Task: estimate the r2SCAN+rVV10 result for RbK₂AgBr₄ [Cmcm].
Answer: Vzz at the Rb nucleus -1.02 ×10²¹ V/m², Rb quadrupolar asymmetry parameter ηQ 0.06, magnitude of the Rb quadrupole coupling constant 3.29 MHz, highest nuclear quadrupole resonance frequency of rubidium 1.65 MHz, Vzz at the K nucleus 0.70 ×10²¹ V/m² and K quadrupolar asymmetry parameter ηQ 0.08

Task: estimate the r2SCAN result for Sc₄Ru₂Sn₅ [P2/m].
Answer: Vzz at the Ru nucleus 6.70 ×10²¹ V/m², Ru quadrupolar asymmetry parameter ηQ 0.28, magnitude of the Ru quadrupole coupling constant 74.5 MHz and highest nuclear quadrupole resonance frequency of ruthenium 22.0 MHz

Task: estimate the r2SCAN result for Ca8Al2Bi [Immm].
Answer: Vzz at the Al nucleus 1.63 ×10²¹ V/m², Al quadrupolar asymmetry parameter ηQ 0.88, magnitude of the Al quadrupole coupling constant 5.79 MHz, highest nuclear quadrupole resonance frequency of aluminum 1.56 MHz, Vzz at the Bi nucleus -19.1 ×10²¹ V/m² and Bi quadrupolar asymmetry parameter ηQ 0.37

Q: What does r2SCAN+rVV10 give for AgBiCl4 [C2/c]?
A: The Vzz at the Ag nucleus is -3.12 ×10²¹ V/m², the Ag quadrupolar asymmetry parameter ηQ is 0.49, the Vzz at the Bi nucleus is -6.64 ×10²¹ V/m², the Bi quadrupolar asymmetry parameter ηQ is 0.90, the magnitude of the Bi quadrupole coupling constant is 67.8 MHz and the highest nuclear quadrupole resonance frequency of bismuth is 10.5 MHz.